Simulation summary

1. Ga3AlP4 [P-43m], Sb on Al's site, an ordered alloy: r2SCAN meta-GGA Sb–P nearest-neighbour bond length for charge 0 2.60 Å, off-centre displacement of the Sb atom at charge 0 0.23 Å